Computed values

We ran r2SCAN0 on the point defect B(Al) (site 1 of 2) in monoclinic Al2 As3 In1 (Cc) (1 of 12 replaced) and found that its calculated widest gap in the density of states around EF is 2.772 eV and its calculated energy separation between the highest filled and lowest empty states is 2.772 eV.
When the point defect Ge(As) (next to 4 Al) in monoclinic Al2 As3 Ga3 Sb2 (C2) (1 of 9 replaced) is calculated with HSE06 hybrid DFT, the calculated widest gap in the density of states around EF is 0.979 eV and the calculated energy separation between the highest filled and lowest empty states is 0.000 eV.